At the RPBE//rev-vdW-DF2 level, the reaction AlH3(N(CH3)3)(g) + RuO4(g) → RuAl(s) + 1/6 N(CH3)3(g) + 5/6 CH3NCH2(g) + 5/6 CO(g) + 19/6 H2O(g) (remark: this method missed its lab check, putting depositions too far uphill) shows a reaction energy (electronic) of -5.06 eV, a reaction free energy at 200 °C with each gas at 1 bar of -7.18 eV, a reaction free energy at 300 °C with each gas at 1 bar of -7.64 eV and a reaction free energy at 400 °C with each gas at 1 bar of -8.10 eV.

According to transition-state theory on r2SCAN+rVV10, one N2 molecule in a-C:H with 36 at.% H (modeled as C96H54) (at the migration bottleneck of one glass model, centred 1.81 Å from the nearest atom before gas insertion, tightest contact 1.89 Å from guest N to host H) (remark: not checked against measurements; the glass is a bond-switching model; for the intact gas, which may also react with the glass; uncertain by an order of magnitude or more; a real film may be far more permeable) has a log₁₀[P/(mol m⁻¹ s⁻¹ Pa⁻¹)] (that cell, dilute gas, 25 °C) of -36.4, a log₁₀[P/(mol m⁻¹ s⁻¹ Pa⁻¹)] (that cell, dilute gas, 200 °C) of -28.5 and a log₁₀[P/(mol m⁻¹ s⁻¹ Pa⁻¹)] (that cell, dilute gas, 400 °C) of -24.4.

According to DFT-r2SCAN, a Ga atom (bonded to 4 O; 2.89 Å from the defect) at an O vacancy (charge 0; the missing O was bonded to 2 Ga and 1 Zn; nearest metals In at 2.1 Å, Zn at 2.1 Å, Ga at 2.2 Å, Ga at 2.9 Å and In at 3.2 Å) in amorphous InGaZnO4 (remark: not checked against measurements; a learned potential made the glass; with the core hole its sign may differ) has an initial-state Ga 1s binding energy relative to the average for gallium in the defect-free film of 0.29 eV and a change in the atom's initial-state Ga 1s binding energy on introducing the defect of 0.32 eV.

At the ωB97M-V/SMD//B3LYP-D4 level, Si–N bond cleavage in the silicon oxynitride cluster model Si(OSiH3)2(OH)-NHSiH3 by OH⁻ in aqueous solution (microsolvated by 3 extra waters, 1 mol/L etchant, associative route) (remark: this method missed its lab check; in ωB97M-V/SMD it lies below a neighboring minimum, so is no barrier from that side) shows a G_rel of the 3rd TS (Si–N bond scission with H transfer, T = 25 °C, zero at isolated reactants) of 23.8 kJ mol⁻¹.

At the LAK level, L12 PtCu3 (remark: not checked against measurements) shows a product of bulk resistivity and electron mean free path, ρ₀λ, for constant mean free path of 8.79 ×10⁻¹⁶ Ω m².

According to r2SCAN+rVV10, perovskite-phase CaTiO3 with Y occupying 4 of the Ca sites and Al occupying 4 of the Ti sites in 8 formula units (one SQS supercell relaxed to zero stress, P1 symmetry, pseudocubic a ≤ b ≤ c) (remark: this method missed its lab check; the perovskite cell's tilts and polarity may come from its cation order; the cell is polar, so this may be a frozen ferroelectric's response) has an ω_soft (E ∥ a) of 199 1/cm, a b-axis soft-mode frequency of 181 1/cm, a soft phonon frequency for polarization along c of 190 1/cm, a proportion of the ionic dielectric response along a arising from the soft phonon of 0.30, a Δε_soft/ε_ion along b of 0.16 and a soft-mode fraction of the ionic dielectric constant along c of 0.12.

At the transition-state theory on r2SCAN+rVV10 level, the reaction O-H* + Mo(NtBu)2(NMe2)2 → O-Mo(NtBu)2(NMe2)* + HNMe2 (Mo(NtBu)2(NMe2)2 = bis(tert-butylimido)bis(dimethylamido)molybdenum) at a full inhibitor layer of ethanol (bound by EtOH + OH* → C2H5O* + H2O; 5.4 per nm²), less one molecule per cell, on amorphous Al2O3 with 7.2×10¹⁴ OH/cm² (A = 1.11 nm², P = 10 Pa) (remark: not checked against measurements; crowded by its periodic images; from a constrained structure, not a true saddle; one patch of a glass that a learned potential made; the slab has a lower form; the top may be a constrained point on the way into the layer; with estimated vibrations) shows a log10 of the prefactor of the reaction from the adsorbed state in s⁻¹ at 250 °C of 8.1 and a lg(k/s⁻¹) for the reaction starting from the adsorbed state, 250 °C of -13.8.

At the HSE06-D3(BJ)//r2SCAN+rVV10 level, a neutral Al atom on In's site in clean InP(001)-2×4 with mixed dimers (2.77 nm² cell) (remark: r2SCAN+rVV10 missed its lab check) shows an E_seg(6→surface), negative = favourable of 0.97 eV, a segregation energy from the sixth atomic layer to the second atomic layer (a fourfold site next to one cation) (negative if favourable) of 0.31 eV, a segregation energy from the sixth atomic layer to the second atomic layer (a fourfold site next to two cations) (negative if favourable) of 0.68 eV, a segregation energy from the sixth atomic layer to the second atomic layer (a threefold site next to one cation) (negative if favourable) of 0.71 eV and a segregation energy from layer 6 to layer 4, negative if favorable of -0.07 eV.

At the DFT-HSE06 level, a vacancy–vacancy defect pair (VF–VCa) in fluorite calcium fluoride (ground-state structure at each charge state q) (remark: the supercell may bias an open shell's anisotropy; not checked against measurements) shows a minimum dE_f/dε over defect orientations for biaxial tensile strain in the (001) plane, charge state 0 of -89 meV/%, a maximum dE_f/dε over defect orientations for biaxial tensile strain in the (001) plane, charge state 0 of -24 meV/%, a rate of change of the formation energy with uniaxial-stress tensile strain along [110], q = 0, lowest value over orientations of -38 meV/% and a maximum ∂E_form/∂ε over orientations, uniaxial tension along [110] with lateral relaxation, charge state 0 of 6 meV/%.

According to rev-vdW-DF2, the surface reaction CCHCH2CCCH2CH2CHO* + O* ⟶ CCHCH2CCCH2CH2CO* + OH* on the Ru(0001) slab (remark: this method missed its lab check; a lower path, on which other bonds change too, may exist) has an activation energy Ea (reference: reactants adsorbed separately) of 1.64 eV.

At the DFT-PBEsol level, polar orthorhombic (Pca21) ZrO2 with Y on 12.5% of the cation sites and Mo on 6.25% of the cation sites (fully relaxed, one Zr26Y4Mo2O64 special quasirandom structure (SQS), single-domain, x_1 along the long axis and x_3 along P, with P referenced to fluorite) (remark: not checked against measurements) shows a d33,f with in-plane substrate clamping, along c of -5.53 pm/V.

At the DFT-r2SCAN level, the δ-Ni2Si(010) / 4 atomic planes of hcp Ru(0001) / δ-Ni2Si(010) junction (layers named in order from the bottom, domain matching 2:11:2 in surface cells, strain within 2.3%, close-packed rows offset in azimuth by 1° then 1° relative to the preceding layer) (remark: this method missed its lab check; an idealized interface) shows a work of adhesion (W_adh) of the upper Ni2Si to the Ru interlayer of 4.26 J m⁻².

According to PBEsol + defect scattering theory, a Ni-for-Si substitution (NiSi) in TaSi2 (tantalum disilicide) (space group P6222, no. 180) (remark: not checked against measurements) has an orientationally averaged specific residual resistivity (dilute limit) of 47.2 μΩ cm per at.%.

At the scalar-relativistic r2SCAN level, a neutral Xe atom interacting with a second neutral Xe atom in vacuum (for the lowest-energy unrestricted determinant found) shows a ⟨S²⟩(R = 0.35 Å) of 2.00, a ⟨S²⟩(R = 0.4 Å) of 2.01, a ⟨S²⟩(R = 0.45 Å) of 2.00, a ⟨S²⟩(R = 0.5 Å) of 2.00, a ⟨S²⟩(R = 0.6 Å) of 3.01 and a ⟨S²⟩(R = 0.7 Å) of 0.00.

At the LAK + Boltzmann transport with a constant mean free path level, Pt5SnP (space group P4/mmm) (r2SCAN structure) (remark: not checked against measurements; the lattice has imaginary phonons at 295 K in one or more functionals) shows a transverse orbital magnetoresistance Δρ/ρ at Bλ = 100 T nm (averaged over three axes) of 0.72 %, a transverse orbital magnetoresistance Δρ/ρ at Bλ = 1000 T nm (averaged over three axes) of 29 %, an orbital magnetoresistance with field parallel to current (average of three axes, B times mean free path = 100 T nm) of 0.34 % and an orbital magnetoresistance with field parallel to current (average of three axes, B times mean free path = 1000 T nm) of 13 %.

According to transition-state theory on rev-vdW-DF2//r2SCAN+rVV10, the reaction [C2F3O2]* + MoO2Cl2 → Cl* + [C2F3O2]MoO2Cl at a full inhibitor layer of CF3COOH (bound by CF3COOH + NH2* → C2O2F3* + NH3; 3.4 per nm²) on a-Si3N4 slab terminated by NH2 (4.3 nm⁻²) and NH (4.3 nm⁻²) (A = 1.16 nm², P = 10 Pa) (remark: not checked against measurements; its edge-sharing tetrahedra may be unusually reactive; one patch of a glass that a learned potential made; the slab has a lower form; with estimated vibrations) has a lg(k/s⁻¹) for the reaction starting from the adsorbed state, 400 °C of -2.1.

According to PBEsol on r2SCAN+rVV10 geometries, a free-standing (0001) film of 4 cation layers cut from hexagonal (P-3m1) La2O3 (pristine surface, indexed using lattice parameters 3.9, 3.9 and 6.1 Å) (remark: not checked against measurements) has an E_surf (mean of both faces) of 0.79 J m⁻², an energy relative to the bulk hexagonal (P-3m1) phase of 331.0 meV per cation and an absolute difference in E_vac between the top and bottom surfaces of 0.00 eV.

According to HSE06 (relaxed in HSE06), N on O's site in amorphous Ga-Zn oxide (Ga:Zn = 1:1) (at an O site originally bonded to Ga at 1.83 Å, Ga at 1.88 Å, Zn at 1.99 Å) (remark: a learned potential made the glass; not checked against measurements, and a related check on crystals missed; one site in one model) has an O-vacancy filling reaction energy vs. ½N2 (q_empty = 0, q_filled = -1, EF at CBM, favorable below zero) of -1.09 eV and an O-vacancy filling reaction energy vs. ½N2 (q_empty = +2, q_filled = -1, EF at CBM, favorable below zero) of -2.51 eV.

According to optB86b-vdW, a 4-layer MoSe2 vdW stack with AbA/BcB/CaC/AcA interlayer registry (sites labeled bottom to top, uppercase for anions and lowercase for cations) (remark: not checked against measurements) has a VBM relative to the vacuum level above of -5.231 eV and a conduction band edge Ec relative to the vacuum level on the upper side of -4.273 eV.

At the HSE06 (partly with r2SCAN force constants) + T-matrix and Boltzmann transport level, Al on C's site in 3C-SiC (space group F-43m) (charge +1, 2 unpaired electrons, no free-carrier scattering, 1e20 defects/cm³) (remark: the same calculation in r2SCAN missed its lab check on dopants that give free carriers; leaves out scattering by the defect's spin or reorientation; rough, as its electronic state depends on the k-points) shows an average phonon-defect scattering rate at 2 THz due to the mass difference only of 0.019 ns⁻¹, an average phonon-defect scattering rate at 3 THz due to the mass difference only of 0.11 ns⁻¹, an average phonon-defect scattering rate at 4 THz due to the mass difference only of 0.38 ns⁻¹, an average phonon-defect scattering rate at 6 THz due to the mass difference only of 2.8 ns⁻¹, an average phonon-defect scattering rate at 8 THz due to the mass difference only of 15 ns⁻¹ and an average phonon-defect scattering rate at 12 THz due to the mass difference only of 11 ns⁻¹.

According to r2SCAN+rVV10, NH3 adsorption on fluorinated rutile-phase SnO2(110) (4.7 F_t and 4.7 F_br per nm²) (associative (non-dissociative) adsorption at 0.78 nm⁻²) (remark: not checked against measurements; depends on the slab's thickness) has a ΔE_ads (negative means binding) of -1.24 eV.

At the DFT-r2SCAN level, a H–H defect pair (H_i–H_i) in HfZrO4 (HZO) (space group Pc, no. 7) (ordered alloy, ground-state structure in each charge state) (remark: not checked against measurements) shows an Ω_rel at q = 0 of 5.4 Å³, a formation energy sensitivity to equibiaxial tensile strain in the (001) plane for the defect with charge 0, ∂E_form/∂ε of -118 meV/% and a strain coefficient of the formation energy for uniaxial stress along [100], tension positive, charge state q = 0 of -27 meV/%.

According to r2SCAN-D4//ωB97X-D3(BJ), the gas-phase dissociative ionization e⁻ + TaH2F2 → TaHF2⁺ + H + 2 e⁻ (remark: not checked against measurements) has a thermochemical threshold Eth(0 K) of 11.10 eV.

According to optB88-vdW//rev-vdW-DF2, atomic H adsorbed on Si-terminated CoSi2(111) precovered with 7.2 I per nm² (1.12 nm² cell) (remark: the same calculation in rev-vdW-DF2 missed its lab check on clean surfaces) has a formation energy relative to H2(g) of -0.20 eV and an adsorption energy relative to that on the clean surface (positive = destabilized) of 0.11 eV.

At the harmonic transition-state theory on RPBE//rev-vdW-DF2 level, the reaction MoH2Cp2* + O* → MoH2(Cp)* + cyclo[CH(O)CHCHCHCH]* on Mo(110) (remark: a lower minimum lies just before the saddle) shows a log10 k_fwd (s⁻¹ per site, unit coverages) at 200 °C of 2.8, a log10 k_fwd (s⁻¹ per site, unit coverages) at 300 °C of 4.7 and a log10 k_fwd (s⁻¹ per site, unit coverages) at 400 °C of 6.0.

According to harmonic transition-state theory on optB88-vdW//rev-vdW-DF2, the reaction CH3NH2* → CH3* + NH2* on Si-terminated hexagonal MoSi2(10-11) (remark: the same calculation in rev-vdW-DF2 missed its lab check on barriers) has a lg(k_fwd/s⁻¹) at 200 °C of -8.0, a lg(k_fwd/s⁻¹) at 300 °C of -4.3, a lg(k_fwd/s⁻¹) at 400 °C of -1.8, a log10(k_rev/s⁻¹) at 300 °C, per site at unit coverages of -14.4 and a log10 of the reactive sticking coefficient at 300 °C of -11.0.

According to ωB97M-V//ωB97X-D3(BJ), the gas-phase dissociation Si(OtBu)⁺ → Si + OtBu⁺ (rearranged) (remark: not checked against measurements) has a reaction energy for dissociation at 0 K of 4.77 eV.

At the B3LYP-D4/C-PCM with 12 explicit outer waters level, the aqueous [Ir(NH3)4(H2O)2] complex with a net charge of +4 (octahedral, one unpaired electron) shows a mean coordination bond length ⟨Ir–NH3⟩ of 2.085 Å, a mean Ir–O(aqua) distance of 2.113 Å, a nHB donated to outer-shell waters of 8 and a count of accepted hydrogen bonds from outer-sphere water of 1.

At the r2SCAN-D4//ωB97X-D3(BJ) level, gaseous YMe (name: methylyttrium) (remark: not checked against measurements) shows a vertical ionization potential of 5.78 eV and an ionization energy (adiabatic) of 5.80 eV.

At the harmonic transition-state theory on optB88-vdW//rev-vdW-DF2 level, the surface reaction CH3NCH2* + O* ⟶ CH3NCH* + OH* on the W(110) slab (remark: the same calculation in rev-vdW-DF2 missed its lab check on barriers) shows a log10 k_fwd (s⁻¹ per site, unit coverages) at 200 °C of -3.3, a log10 k_fwd (s⁻¹ per site, unit coverages) at 300 °C of -0.4, a log10 k_fwd (s⁻¹ per site, unit coverages) at 400 °C of 1.6 and a log10(k_rev/s⁻¹) at 300 °C, per site at unit coverages of 4.7.

According to DFT (LDA), polar orthorhombic (Pca21) ZrO2 with Sr on 6.25% of the cation sites and compensating vacancies on 3.12% of the O sites ((001) film at +2% biaxial strain, one quasi-random Zr30Sr2O62 cell, single domain, axis 1 the long one and 3 along the polarization as counted from fluorite) (remark: not checked against measurements) has a piezoelectric charge constant d33,f of a clamped film, perpendicular to the film plane of -6.87 pm/V.

At the ωB97M-V/SMD//B3LYP-D4 level, the second intermediate in the aqueous cleavage of the Sn-O bond of Sn(CH3)(OH)2-OSn(OH)2CH3 (a cluster model of a tin-oxo resist) by oxalic acid (3 further explicit waters, etchant at 1 mol/L, a path on which the metal first binds the new group; at this point: with the bond whole and a new group other than water on the metal) shows a Sn-O Wiberg bond order (bond to the leaving group) of 0.64, an IAO charge on the central Sn atom of 1.83 e and a q_IAO(leaving O) of -1.05 e.